Calculated properties

B4N3P (space group Cm) (+0.75% biaxial strain parallel to (001)) was studied in GFN1-xTB (tight binding), where its CBM effective mass equals 2.15 m₀.

K2Sn2AsSb (space group P3m1) (uniaxial strain ∥ [1-100]: +2%) was studied in PBE (remark: doubtful: the gap is so narrow that the bands may be inverted), where its CBM effective mass equals 0.24 m₀.

Within GFN1-xTB (tight binding), BN (space group P-6m2) (-1.5% biaxial strain in the (0001) plane) (remark: doubtful) is found to have a CBM effective mass of 1.51 m₀.

Within PBEsol, Cs2Ge2Cl3Br3 (space group P-4m2) is found to have a CBM effective mass of 0.16 m₀.

NaLiS2 (space group P3m1) (-0.75% biaxial strain parallel to (0001)) was studied in WC, where its CBM effective mass equals 0.48 m₀.

Within PBEsol, MgZnO2 (space group Cm) (-1% biaxial strain parallel to (010)) is found to have a CBM effective mass of 0.26 m₀.

rock-salt SrSe (space group Fm-3m) (+2.4% uniaxial strain along [001], other dimensions held) was studied in PBE+D3(BJ) (remark: doubtful), where its CBM effective mass equals 0.39 m₀.

Within PBEsol, HfZrTi2S8 (space group Pm) (-2.4% biaxial strain parallel to (001)) (remark: doubtful) is found to have a CBM effective mass of 0.46 m₀.